Calculated properties

Interstitial La in LaSi2 [I41/amd] was studied in DFT (r2SCAN) (remark: this method missed its lab check on diffusion in compounds; its lowest form is La on Si's site plus Si interstitial; a lower path may exist), where its activated-state energy for defect transport in the c direction, measured from the unreconstructed structure equals 0.41 eV.